Calculated properties

According to r2SCAN+rVV10, Cu₂MgGeTe₄ in Pmn2₁ has a net moment of 0.00 μB/atom.
At the r²SCAN level, Pt₃Ge (platinum germanide) in I4/mcm shows a width of the hyperbolic range of photon energy of 0.00 eV, a chroma C* of 1, a lightness L* of 80, a redness a* of 1, a yellowness b* of 0.00 and a least plasma energy over polarisations of 1.70 eV.
According to r2SCAN+rVV10, Ba₂H₂Te in I4/mmm has a net moment of 0.00 μB/atom.
According to r2SCAN+rVV10, ZnP2S3 in P-1 has a volume of 20.4 Å³/atom.
According to r2SCAN, from the Fermi surface, LiMnCuGe₂ (lithium manganese copper germanide) in P4/nmm has a mean plasma frequency of 2.87 eV.
According to r2SCAN+D4, Y₂GeI₂ in R3̄m has a volume of 33.0 Å³/atom.
According to phonons alone in r2SCAN, at 300 K, CaGaN (calcium gallium nitride) in P4/nmm has a mean free path of electrons at 300 K in r2SCAN of 17.9 nm.
According to r2SCAN+rVV10 with independent particles and HSE06's gap, KAuCl₃ (potassium gold chloride) in I4/m has an electronic permittivity by independent particles of 10.93 and a spread of the onset of absorption between polarisations of 0.63 eV.